Calculated properties

With CCSD(T)//ωB97X-D3(BJ), we obtain for the gas-phase electron-impact dissociative ionization e + Fe(CO)2(NO) → Fe(CO)2⁺ + NO + 2e (remark: not checked against measurements; a large triples correction) a thermochemical threshold energy at 0 K of 8.68 eV.

Calculations on the gas-phase dissociative ionization e⁻ + SbMe2(NHtBu) → SbMe2⁺ + NHtBu + 2 e⁻ with CCSD(T)//ωB97X-D3(BJ) (remark: not checked against measurements) yield a thermochemical threshold energy at 0 K of 10.09 eV.

With ωB97M-V//ωB97X-D3(BJ), we obtain for the gas-phase dissociative ionization e⁻ + Co(CO)2(NO)(PMe3) → Co(CO)(NO)(PMe3) + CO⁺ + 2 e⁻ (remark: not checked against measurements; spin-contaminated) a thermochemical threshold energy at 0 K of 15.47 eV.

With ωB97M-V//ωB97X-D3(BJ), we obtain for the gas-phase dissociative ionization e⁻ + Hf(NMe2)2 → Hf(NMe2) + NMe2⁺ (rearranged) + 2 e⁻ (remark: not checked against measurements) a thermochemical threshold energy at 0 K of 9.64 eV.